Simulation summary

ThNCl (P4/nmm) by r²SCAN -> density 7.98 g/cm³, energy relative to competing phases -318 meV per atom, cohesive energy 6.45 eV per atom
CsMo₂SbO₈ (Pcc2) by r²SCAN -> density 4.60 g/cm³, energy relative to competing phases 10 meV per atom, cohesive energy 5.13 eV per atom
LiCo₂O₄ (P2/m) by r²SCAN -> density 4.90 g/cm³, cohesive energy 4.67 eV per atom, N(E_F) 0.227 per eV per atom
Na₃As₇ (R3m) by r²SCAN+rVV10 -> density 4.09 g/cm³, energy relative to competing phases 52 meV per atom, cohesive energy 2.77 eV per atom